Formula  Space group  Case  Functional  Result  measured
Co  Fm-3m  -  DFT-LDA  a-axis length 3.427 Å  a = 3.544 Å (fcc, high-temperature phase)
Rb2Pt3S4  Fmmm  cesium-for-rubidium substitution, 1 out of 8  GGA-PBEsol  a-axis length 6.388 Å; cell parameter along the b axis 10.85 Å; lattice parameter c 12.94 Å; average bond length at the dopant site (18 nearest neighbors) 3.795 Å; relative change in mean atomic volume 1.002 %  -
LuBiAl2O6  R3  -  r²SCAN  a-axis length 5.292 Å; lattice parameter c 13.00 Å  -
PbSi2Ge3  P1  -  GGA-PBEsol  a-axis length 4.065 Å; cell parameter along the b axis 5.836 Å; lattice parameter c 7.084 Å; density ρ 5.492 g/cc; nearest-neighbor distance averaged over all atoms 2.441 Å; average distance from Pb to its 4 nearest neighbors 2.676 Å  -
tetragonal SrHfO3  I4/mcm  Ba substituting for Sr, 1 in 8  GGA-PBE  a-axis length 5.809 Å; lattice parameter c 8.359 Å; average bond length at the dopant site (8 nearest neighbors) 2.844 Å; relative change in mean atomic volume 0.810 %  -
InGa3Se2S2  P3m1  germanium-for-gallium substitution (next to 1 In and 3 Se), 8.33% Ge-doped  PBE+D3(BJ)  a-axis length 3.766 Å; lattice parameter c 15.90 Å; average bond length at the dopant site (4 nearest neighbors) 2.588 Å; relative change in mean atomic volume 0.563 %  -
NiCuZn2  Pmmm  Pd substituting for Ni, under -2.4% of biaxial strain in the (010) plane ({001} on the underlying tetragonal axes), 1 in 8  GGA-PBE  a-axis length 2.633 Å; cell parameter along the b axis 3.601 Å; lattice parameter c 5.303 Å; average bond length at the dopant site (12 nearest neighbors) 2.646 Å; relative change in mean atomic volume 1.195 %  -
GeSiO4  P21/c  silver-for-silicon substitution, 1 out of 6  GGA-PBEsol  a-axis length 5.201 Å; cell parameter along the b axis 4.366 Å; lattice parameter c 5.207 Å; average bond length at the dopant site (6 nearest neighbors) 2.008 Å; relative change in mean atomic volume 4.136 %  -